Formula; Symmetry; Method; Valence spin splitting [meV]; Valence spin splitting coefficient α [eV Å]; Conduction spin splitting [meV]; Conduction spin splitting coefficient α [eV Å]
CsLiCrO4; P2_1/c; r2SCAN with spin–orbit coupling; 0.00; 0.00; 0.00; 0.00